## TaCo6Al intermetallic (P-6m2, hexagonal), neutral tantalum on the cobalt site (site 2 of 2), 24-atom supercell
HSE06 results
DOS within ~0.4 eV of E_F: 0.269 states/eV per atom
spin polarization near the Fermi level: -4.30 %
total spin moment m_s of the cell: 22.05 μB
highest spin magnetic moment among all atomic sites: 1.778 μB

## Rh2CuSi (rhodium copper silicide) (P4/mmm, tetragonal), neutral silicon on the copper site, 32-atom supercell
r2SCAN+SOC results
DOS within ~0.4 eV of E_F: 0.313 states/eV per atom

## NbPtCu4 intermetallic (F-43m, cubic), gold on the copper site, 1 out of 16
r2SCAN+SOC results
DOS within ~0.4 eV of E_F: 0.472 states/eV per atom

## IrGe (iridium germanide) (Pnma, orthorhombic)
PBEsol results
DOS within ~0.4 eV of E_F: 0.529 states/eV per atom

## Nb3Cr intermetallic (Fm-3m, cubic)
LDA results
DOS within ~0.4 eV of E_F: 1.326 states/eV per atom

## CrFe2AlC (chromium iron aluminum carbide) (P4/mmm, tetragonal), cobalt on the iron site, 1 out of 12
PBEsol results
DOS within ~0.4 eV of E_F: 0.859 states/eV per atom
spin polarization near the Fermi level: -11.51 %
total spin moment m_s of the cell: 15.62 μB
highest spin magnetic moment among all atomic sites: 1.093 μB

## LaPdSi (lanthanum palladium silicide) (P63/mmc, hexagonal), tin on the silicon site, 1 out of 8
optPBE-vdW results
DOS within ~0.4 eV of E_F: 0.804 states/eV per atom

## Nb2Mo2S7Se (P3m1)
HSE06+D3(BJ) results
DOS within ~0.4 eV of E_F: 0.282 states/eV per atom

## hexagonal close-packed Ag, substitutional indium impurity, 1 out of 36
r2SCAN results
remark: doubtful
DOS within ~0.4 eV of E_F: 0.232 states/eV per atom

## Nb3S4 (niobium sulfide) (P63/m, hexagonal), aluminum on the niobium site, 1 out of 12
PBEsol results
DOS within ~0.4 eV of E_F: 0.359 states/eV per atom

## La2Zn3AlGe4 (C222), Ni substituting for Ge (site 1 of 3), 1 in 12
r2SCAN results
DOS within ~0.4 eV of E_F: 0.332 states/eV per atom

## Zr2AuAg intermetallic (I4/mmm, tetragonal), cadmium on the gold site, 1 out of 8
HSE06 results
DOS within ~0.4 eV of E_F: 0.835 states/eV per atom

## La4 Sb1 Se3 (I4/mmm, tetragonal), bismuth on the antimony site, 1 out of 5
LDA results
DOS within ~0.4 eV of E_F: 0.604 states/eV per atom

## Ca2RhIn3 intermetallic (R-3m, rhombohedral), zirconium on the calcium site, 1 out of 8
r2SCAN results
DOS within ~0.4 eV of E_F: 0.517 states/eV per atom

## Cu1 Fe1 Ga2 Hf2 Ir2 (P-4m2, tetragonal), zirconium on the hafnium site, 12.5% Zr doping
r2SCAN results
DOS within ~0.4 eV of E_F: 0.470 states/eV per atom
spin polarization near the Fermi level: 12.55 %
total spin moment m_s of the cell: 3.681 μB
highest spin magnetic moment among all atomic sites: 1.507 μB

## PtAg2Hg2Cu3 intermetallic (Pmmm, orthorhombic)
LDA results
DOS within ~0.4 eV of E_F: 0.307 states/eV per atom